{"compound": "Nb8Ag3Pd", "space_group": "C2/m, No. 12", "method": "MACE-MPA-0 (machine-learned potential)", "bulk modulus [GPa]": 159}
{"compound": "LaIrAl6", "space_group": "P4/mmm, No. 123", "method": "DFT (LDA)", "near-Fermi-level density of states (DOS, window half-width ≈ 0.2 eV) [states/eV per atom]": 0.353}
{"compound": "B3 BeS", "method": "WC", "cell volume per atom [Å^3/atom]": 14.3}
{"compound": "Na3Li2InO4", "space_group": "C2", "method": "r2SCAN+D3(BJ)-ATM", "average electronic part of the relative permittivity": 3.154, "long-wavelength index of refraction (isotropic average)": 1.776}
{"compound": "TaAu", "space_group": "P2_1/m, No. 11", "system": "on the lattice of VAu", "method": "PET-OMAD-S (machine-learned potential)", "wavenumber of the lowest-lying optical phonon at the Brillouin zone centre (negative if imaginary) [cm-1]": 80.19}
{"compound": "TiRh5", "space_group": "Cmmm, No. 65", "method": "DFT-HSE06", "calculated electronic band gap [eV]": 0.00}
{"compound": "Ba2AlNbO6", "space_group": "Fm-3m, No. 225", "system": "+2.4% uniaxial strain along [111], other dimensions held", "method": "DFT-HSE06", "calculated electronic band gap [eV]": 4.39}
{"compound": "In3Al2N5", "space_group": "I-4m2, No. 119", "method": "r2SCAN+D4", "cell volume per atom [Å^3/atom]": 13.2}
{"compound": "Sr2Ag2CoO2S2", "space_group": "I4/mmm, No. 139", "method": "DFT-r2SCAN", "bulk modulus [GPa]": 80}
{"compound": "Al3PSb2", "space_group": "I-4m2, No. 119", "system": "-1% biaxial strain in the (110) plane", "method": "vdW-DF-C09", "cell volume per atom [Å^3/atom]": 26.2}
{"compound": "Mo3S5Te", "space_group": "Cm", "method": "GFN1-xTB (tight binding)", "remark": "doubtful: it relaxed to a cell whose proportions differ from the given one's by over 8%", "electron effective mass [m_e]": 1.28}
{"compound": "RbCsHg2As2", "space_group": "P-3m1, No. 164", "method": "SevenNet-l3i5 (machine-learned potential)", "elastic constant C44 [GPa]": 6.62, "VRH Poisson's ratio": 0.296, "vL (polycrystal) [km s⁻¹]": 2.486, "transverse elastic wave velocity in the polycrystal [km s⁻¹]": 1.339, "elastic Debye temperature θD [K]": 135.7}
{"compound": "KSrHgBi", "space_group": "F-43m, No. 216", "method": "PET-MAD-S 1.6 (machine-learned potential)", "arithmetic mean of the Voigt and Reuss shear moduli [GPa]": 15.25, "isotropic Young's modulus in the Voigt–Reuss–Hill (VRH) scheme [GPa]": 37.77, "elastic constant C11 [GPa]": 47.25, "elastic constant C12 [GPa]": 12.45, "elastic constant C44 [GPa]": 13.97, "VRH Poisson's ratio": 0.238}
{"compound": "Mg3SSe2", "space_group": "Immm", "system": "-1% biaxial strain in the (001) plane", "method": "DFT-HSE06", "calculated electronic band gap [eV]": 2.82}
{"compound": "Pd2In3", "space_group": "P-3m1, No. 164", "system": "+2.4% uniaxial strain along [0001], other dimensions held", "method": "DFT-r2SCAN", "remark": "doubtful", "strain energy Es [meV/atom]": 5.999}
{"compound": "In3SbSe2", "space_group": "I4/mmm, No. 139", "system": "+2.4% uniaxial strain along [110], other dimensions held", "method": "DFT-PBEsol", "near-Fermi-level density of states (DOS, window half-width ≈ 0.2 eV) [states/eV per atom]": 0.332, "strain energy Es [meV/atom]": 4.284, "uniaxial stress σ (positive in tension) [GPa]": 2.139}
{"compound": "Ba2IrZnO6", "space_group": "Fm-3m, No. 225", "system": "at 6 GPa", "method": "DFT-PBEsol", "remark": "not the ground state", "cell volume per atom [Å^3/atom]": 12.5}
{"compound": "CsHgInBr6", "space_group": "P312", "system": "on the lattice of CsHgInCl6", "method": "HSE12", "calculated smallest direct gap [eV]": 4.061}
{"compound": "WAl", "space_group": "P4/mmm, No. 123", "system": "on the lattice of TiAl", "method": "AM05", "wavenumber of the lowest-lying optical phonon at the Brillouin zone centre (negative if imaginary) [cm-1]": 200.2}
{"compound": "TaNbSiC3", "space_group": "P3m1, No. 156", "method": "HISS", "calculated electronic band gap [eV]": 0.00}
{"compound": "ScV2N3", "space_group": "Immm, No. 71", "method": "BEEF-vdW", "near-Fermi-level density of states (DOS, window half-width ≈ 0.2 eV) [states/eV per atom]": 0.648}
{"compound": "FrNa2AsSe4", "space_group": "I-42m, No. 121", "system": "on the lattice of FrNa2AsS4", "method": "r2SCAN+D3(BJ)", "calculated smallest direct gap [eV]": 1.566}
{"compound": "Ta2WAl", "space_group": "P4/mmm, No. 123", "method": "DFT-r2SCAN", "mass density [g cm⁻³]": 14.17, "mean nearest-neighbour distance [angstrom]": 2.794, "unit-cell parameter a [angstrom]": 3.334, "length of lattice vector c [angstrom]": 6.039, "mean Al-site bond distance (CN = 8) [angstrom]": 2.811}
{"compound": "Cs2SrF4", "space_group": "I4/mmm, No. 139", "method": "DFT-r2SCAN", "cell volume per atom [Å^3/atom]": 23.9}